Compound  Symmetry  Case  Theory  Remark  Defect formation energy [eV]
PtSn2TiSe8  P3m1, no. 156  neutral Se-site vacancy (V(Se)) (site 7 of 8), 36-atom cell, from the pure elements  HSE  doubtful: it includes the strain energy of another functional's geometry  1.22
Y8CTe3S3  R-3m, no. 166  neutral Te-site vacancy (V(Te)), 30-atom cell, from the pure elements  PET-OMAD-S (machine-learned potential)  -  3.32
VHfS2Se2  -  neutral vanadium-site vacancy (v(V)) in a sheet, 36-atom cell, from the pure elements  LDA  doubtful: it includes the strain energy of another functional's geometry  3.88
PtZrSi  P63mc, no. 186  neutral Pt-site vacancy (V(Pt)), 36-atom cell, from the pure elements  PET-OMat-S (machine-learned potential)  -  2.36